DFT results

| Compound | Symmetry | Case | Theory | Remark | Result |
|---|---|---|---|---|---|
| trigonal MgHgCdS3 | P3m1 | lattice parameters set to MgHgZnS3 values | PBEsol | - | mean distance to the nearest neighbour 2.422 Å; mean distance from the Cd site to its 4 nearest neighbours 2.456 Å |
| La2NiO4 | I4/mmm | +3.6% shear strain between [100] and [001] | r²SCAN | not the ground state | mean distance to the nearest neighbour 2.131 Å; shortest distance from Ni to its first shell of neighbours 1.942 Å; longest distance from Ni to its first shell of neighbours 1.943 Å |
| tetragonal SrMoFeP2 | I-4m2 | magnetic moments in a 120° spiral | PBEsol | - | mean distance to the nearest neighbour 2.513 Å |
| CF2OS | P21/c | -2.25% biaxial strain in the (010) plane, other dimensions held | HSE06+D3 | - | mean distance to the nearest neighbour 1.381 Å; shortest distance from C to its first shell of neighbours 1.188 Å; longest distance from C to its first shell of neighbours 1.188 Å |
| rhombohedral MgZnSe2 | R3m | +2.4% biaxial strain in (10-10), no Poisson relaxation | HSE06 | - | mean distance to the nearest neighbour 2.537 Å; shortest distance from Zn to its first shell of neighbours 2.508 Å; longest distance from Zn to its first shell of neighbours 2.550 Å |
| hexagonal CoNiSi | P63/mmc | lattice parameters set to CoPdSi values | r²SCAN | - | mean distance to the nearest neighbour 2.411 Å; mean distance from the Ni site to its 14 nearest neighbours 2.659 Å |
| trigonal Hf3ZrS5Te3 | P3m1 | +2.4% biaxial strain in (0001), no Poisson relaxation | r2SCAN+D3(BJ) | - | mean distance to the nearest neighbour 2.646 Å; shortest distance from S to its first shell of neighbours 2.546 Å; longest distance from S to its first shell of neighbours 2.585 Å |
| monoclinic RhCo6 | C2/m | +1.5% biaxial strain in (001), no Poisson relaxation | r²SCAN | - | mean distance to the nearest neighbour 2.489 Å; shortest distance from Co to its first shell of neighbours 2.468 Å; longest distance from Co to its first shell of neighbours 2.595 Å |
| tetragonal RbIF | I4/mmm | lattice parameters set to CsIF values | r²SCAN | - | mean distance to the nearest neighbour 2.709 Å; mean distance from the Rb site to its 5 nearest neighbours 3.049 Å |
| rhombohedral Pb3MgSe4 | R-3m | +1.5% [1-100] uniaxial strain, lateral dimensions fixed | r²SCAN | - | mean distance to the nearest neighbour 2.978 Å; shortest distance from Pb to its first shell of neighbours 3.063 Å; longest distance from Pb to its first shell of neighbours 3.110 Å |
| orthorhombic Ti5Zn3 | Cmmm | lattice parameters set to Ti5Al3 values | r²SCAN | - | mean distance to the nearest neighbour 2.800 Å; mean distance from the Zn site to its 12 nearest neighbours 2.853 Å |
| orthorhombic TaSiC2 | Pmm2 | lattice parameters set to GeSiC2 values | r²SCAN | - | mean distance to the nearest neighbour 1.791 Å; mean distance from the Ta site to its 2 nearest neighbours 2.121 Å |
| Ti4RuAu | P4/mmm | on the lattice of Zr4RuAu | r²SCAN | - | mean distance to the nearest neighbour 2.932 Å; mean distance from the Ti site to its first shell of neighbours 3.094 Å |
| tetragonal SrCu2O2 | I41/amd | +1.5% biaxial strain in (110), no Poisson relaxation | HSE06 | - | mean distance to the nearest neighbour 1.986 Å; shortest distance from Sr to its first shell of neighbours 2.508 Å; longest distance from Sr to its first shell of neighbours 2.770 Å |
| tetragonal Zr2CrAu | P4/mmm | lattice parameters set to Zr2MoAu values | r²SCAN | - | mean distance to the nearest neighbour 2.886 Å; mean distance from the Cr site to its 8 nearest neighbours 2.847 Å |
| LaZrAgN | Cmcm | +2% biaxial strain in the (100) plane, other dimensions held | r²SCAN | - | mean distance to the nearest neighbour 2.522 Å; shortest distance from Zr to its first shell of neighbours 2.266 Å; longest distance from Zr to its first shell of neighbours 2.329 Å |
| tetragonal Sr3Ti2O7 | I4/mmm | lattice parameters set to Sr3Ge2O7 values | HSE06 | - | mean distance to the nearest neighbour 2.065 Å; mean distance from the Ti site to its 6 nearest neighbours 1.920 Å |
| orthorhombic BaRu2Ga5 | Immm | lattice parameters set to BaCo2Ga5 values | r²SCAN | - | mean distance to the nearest neighbour 2.545 Å; mean distance from the Ru site to its 7 nearest neighbours 2.500 Å |
| orthorhombic FeB | Pnma | magnetic moments in a 90° spiral | PBEsol | - | mean distance to the nearest neighbour 1.955 Å |
| rhombohedral Rb2KAu3Sb2 | R-3m | lattice parameters set to Rb2KAg3Sb2 values | r²SCAN | - | mean distance to the nearest neighbour 3.111 Å; mean distance from the Au site to its 2 nearest neighbours 2.686 Å |
| Co5PtCu | I4mm | on the lattice of Co5NiCu | PBEsol | - | mean distance to the nearest neighbour 2.411 Å; mean distance from the Pt site to its 12 nearest neighbours 2.542 Å |
| tetragonal FeMn5 | P4/mmm | lattice parameters set to FeNi5 values | PBEsol | doubtful | mean distance to the nearest neighbour 2.455 Å; mean distance from the Mn site to its 12 nearest neighbours 2.460 Å |
| trigonal BiAs2Te3 | P-3m1 | shear strain of +2.4% between the [1-100] and [0001] directions | r2SCAN+D3(BJ) | - | mean distance to the nearest neighbour 2.896 Å; shortest distance from Te to its first shell of neighbours 2.834 Å; longest distance from Te to its first shell of neighbours 3.234 Å |
| tetragonal Ti4MnAu3 | P4/mmm | lattice parameters set to Ti4MnCu3 values | r²SCAN | - | mean distance to the nearest neighbour 2.609 Å; mean distance from the Au site to its 14 nearest neighbours 2.841 Å |